Simulation summary

compound & space group & case & experiment & method & remark & electron work function [eV] \\
\hline
beta-LiPb & Pm-3m & (110) surface, 9.9 Å film & - & PBEsol & - & 3.61 \\
LaSrI$_4$ (001) & C2/c & 9.3-Å-thick slab & - & PBE & - & 2.46 \\
C54 TiSi$_2$ (001) & Fddd & 10.6-Å-thick slab & TiSi2 (Fddd): work function 3.95 eV & r2SCAN & - & 3.71 \\
Ta$_4$SeS & P4mm & 2D slab, 2L & - & PBEsol & doubtful & 3.75 \\
Sb$_4$S$_3$Te$_3$ & - & neutral antimony-site vacancy (next to 5 S and 1 Te) in a sheet, 20-atom simulation cell & - & PBEsol & doubtful & 6.22 \\
Sn$_2$HgAu$_9$ (100) & C2 & 13.1-Å-thick slab & - & r2SCAN & - & 4.67 \\
InNi$_2$La$_2$ (100) & P4/mbm & 3.8-Å-thick slab & - & r2SCAN & - & 2.34 \\
Ge$_2$MnTe$_4$ & R3m & 2D slab, thickness 1 layer & - & LDA & doubtful & 4.88 \\
SnTiS$_4$ & C2/m & 2D slab, 3L & - & PBE+D3(BJ) & doubtful & 6.35 \\
CaGe (001) & Cmcm & 11.8-Å-thick slab & - & r2SCAN & - & 3.44 \\
AlVO$_3$ (0001) & R$\bar{3}$ & 13.6-Å-thick slab & - & PBEsol & - & 3.45 \\
α-Bi (0001) & - & 11.6-Å-thick slab & Bi (A7, R-3m): work function 4.36 eV (photoelectric) & PBE & - & 4.22 \\
ZnLi$_2$Ge (110) & F$\bar{4}$3m & 6.5-Å-thick slab & - & PBEsol & - & 3.96 \\
AgZr$_2$ (001) & I4/mmm & 17.9-Å-thick slab & - & r2SCAN & - & 3.77 \\
PbIn (010) & C2/m & 6.9-Å-thick slab & - & PBEsol & - & 3.90 \\
L12 Au$_3$Ni (111) & Pm$\bar{3}$m & 4.6-Å-thick slab & - & PBEsol & - & 5.45 \\
Cu$_3$Ni (11$\bar{2}$0) & R$\bar{3}$m & 6.2-Å-thick slab & - & PBE & doubtful: the cells may be in different spin or electronic states, so their differences needn't come from the stated change & 4.30 \\
Lu2AlGaB8 & Amm2 & (010) surface, 13.8 Å film & - & optB86b-vdW & - & 4.34 \\
C & R$\bar{3}$m & 2D slab, thickness 1 layer & C (graphene): work function 4.5 eV (monolayer, undoped) & optB86b-vdW & doubtful & 4.36 \\
NiBr$_2$ & - & sulfur replacing bromine in a sheet, sublattice concentration 1/24 & - & r2SCAN & doubtful & 6.17 \\
Mo$_2$W (010) & Cmmm & 6.7-Å-thick slab & - & PBEsol & - & 4.90 \\
NiAl6 & R-3m & (11-20) surface, 5.6 Å film & - & r2SCAN & - & 4.26 \\
SnPbSe$_2$Te & R3m & 2D slab, thickness 1 layer & - & r²SCAN+rVV10 & doubtful & 4.95 \\
TiTa2 & P-3m1 & (0001) surface, 14.1 Å film & - & PBEsol & - & 3.92 \\